Simulation summary

We ran PBEsol on hexagonal Ta3V7Si6 (tantalum vanadium silicide) (P-62m) and found that its theoretical band gap is 0.00 eV.

We ran PBE on orthorhombic SiO2 (Pnma) and found that its theoretical band gap is 5.41 eV. When SiO2 (phase not stated) is measured, the band gap is 9.0 eV (300 K).

When rhombohedral NaAgClBr (R3m) (+3% biaxial strain in the (0001) plane) is calculated with HSE06@PBE, the theoretical band gap is 3.50 eV.

We ran PBEsol on triclinic CuMnO2 (copper manganese oxide) (P-1) (at 4.5 GPa) and found that its theoretical band gap is 0.61 eV.